Calculated properties

tungsten ruthenium carbide (W₆RuC₇) (P6̄, hexagonal) by DFT-r2SCAN → total magnetic moment per atom 0.00 μ_B/atom
Al(100)/Lu₂SiO₅(101̄) by r2SCAN+rVV10 → d_min (film–substrate) 1.88 angstrom, interface dipole 1.06 eV